r2SCAN gives cubic Zr3N4 (space group Fd-3m) a crystal density of 5.740 g/cm^3, a mean nearest-neighbour distance of 2.136 Å, a unit-cell parameter a of 9.138 Å and an average distance from the Zr site to its first coordination shell of 2.187 Å. Experiment gives Zr3N4 (cubic (c-Zr3N4), I-43d) a density of 7.15 g/cm³. r2SCAN gives tetragonal SnAlAgS4 (space group I-4) a crystal density of 3.746 g/cm^3, a mean nearest-neighbour distance of 2.325 Å, a unit-cell parameter a of 5.787 Å, a cell length c of 10.11 Å and a S-site bond length averaged over the 3 nearest neighbours of 2.412 Å. r2SCAN predicts that trigonal ZnHgMg4O6 (space group P-3m1) has a crystal density of 6.254 g/cm^3, a mean nearest-neighbour distance of 2.133 Å, a unit-cell parameter a of 3.037 Å, a cell length c of 15.26 Å and a Hg-site bond length averaged over the 6 nearest neighbours of 2.429 Å. r2SCAN predicts that orthorhombic CuScBaTe3 (space group Cmcm) has a crystal density of 5.880 g/cm^3, a mean nearest-neighbour distance of 2.815 Å, a unit-cell parameter a of 4.342 Å, a cell length b of 14.80 Å, a cell length c of 11.05 Å and an average distance from the Te site to its first coordination shell of 2.727 Å. r2SCAN predicts that Ti4PdInC2 (space group P-6m2) has a crystal density of 6.462 g/cm^3, a mean nearest-neighbour distance of 2.305 Å, a unit-cell parameter a of 3.075 Å, a cell length c of 13.71 Å and a Pd-site bond length averaged over the 12 nearest neighbours of 2.915 Å. r²SCAN+D3(BJ) gives rhombohedral Sc2SiGeSe6 (space group R3) a crystal density of 4.508 g/cm^3, a mean nearest-neighbour distance of 2.395 Å, a unit-cell parameter a of 6.525 Å, a cell length c of 19.91 Å, an average bond length from Si to its 4 closest atoms of 2.280 Å and an average bond length from Ge to its 4 closest atoms of 2.351 Å. r2SCAN predicts that Pb3S2BrCl (space group Cm) has a crystal density of 5.795 g/cm^3, a mean nearest-neighbour distance of 2.846 Å, a unit-cell parameter a of 13.98 Å, a cell length b of 4.217 Å, a cell length c of 7.972 Å and a ∠(a, c) of the conventional cell of 102.2 °. HSE06 gives rhombohedral HgCd3S3Te (space group R3m) a crystal density of 5.677 g/cm^3, a mean nearest-neighbour distance of 2.598 Å, a unit-cell parameter a of 8.580 Å, a cell length c of 10.48 Å and a Hg-site bond length averaged over the 4 nearest neighbours of 2.642 Å. r²SCAN+rVV10 predicts that tetragonal PbSnSeTe (space group P4/nmm) has a crystal density of 7.288 g/cm^3, a mean nearest-neighbour distance of 3.026 Å, a unit-cell parameter a of 4.406 Å, a cell length c of 12.50 Å and an average bond length from Pb to its 3 closest atoms of 3.117 Å. r²SCAN+D3(BJ) predicts that monoclinic As (space group C2/m) has a crystal density of 5.739 g/cm^3, a mean nearest-neighbour distance of 2.513 Å, a unit-cell parameter a of 6.508 Å, a cell length b of 3.753 Å, a cell length c of 4.161 Å and a ∠(a, c) of the conventional cell of 121.4 °. When As (gray, rhombohedral, R-3m) is measured, the density is 5720 kg/m³ (293 K). r2SCAN gives tetragonal Rh4TiCd3 (space group P4/mmm) a crystal density of 10.49 g/cm^3, a mean nearest-neighbour distance of 2.713 Å, a unit-cell parameter a of 4.424 Å, a cell length c of 6.444 Å and a Cd-site bond length averaged over the 8 nearest neighbours of 2.754 Å. r2SCAN predicts that tetragonal YLa2Ge (space group P4/mmm) has a crystal density of 6.538 g/cm^3, a mean nearest-neighbour distance of 3.322 Å, a unit-cell parameter a of 4.699 Å, a cell length c of 5.055 Å and a Ge-site bond length averaged over the 12 nearest neighbours of 3.408 Å. r2SCAN gives orthorhombic SnIn3Ag8 (space group Imm2) a crystal density of 9.582 g/cm^3, a mean nearest-neighbour distance of 2.932 Å, a unit-cell parameter a of 9.033 Å, a cell length b of 9.708 Å, a cell length c of 5.241 Å and an average bond length from In to its 12 closest atoms of 3.019 Å. r2SCAN gives LiHg2BSe4 (space group I-4) a crystal density of 6.609 g/cm^3, a mean nearest-neighbour distance of 2.282 Å, a unit-cell parameter a of 5.730 Å, a cell length c of 11.25 Å and a Li-site bond length averaged over the 4 nearest neighbours of 2.493 Å. PBEsol predicts that tetragonal Zr2N (space group I41/amd) has a crystal density of 6.794 g/cm^3, a mean nearest-neighbour distance of 2.216 Å, a unit-cell parameter a of 4.492 Å, a cell length c of 9.519 Å and a min. NN distance for Zr of 2.216 Å. PBEsol predicts that tetragonal PdRuSc2 (space group P4/mmm) has a crystal density of 7.460 g/cm^3, a mean nearest-neighbour distance of 2.760 Å, a unit-cell parameter a of 3.225 Å, a cell length c of 6.365 Å and a Pd-site bond length averaged over the 8 nearest neighbours of 2.824 Å.